Calculated properties

* O_i in a supercell of amorphous HfO2 between TiN(001) electrode slabs, 1.9 Å from the outermost electrode layer at interface 2, areal density 8.6×10¹³ cm⁻²: GGA-PBEsol (remark: one site in one model; the defect moves or rebonds away from this site; includes a wider rearrangement of the stack; only its sign was checked against measurements) shift of the electron barrier (positive if the effective work function rises) 0.44 eV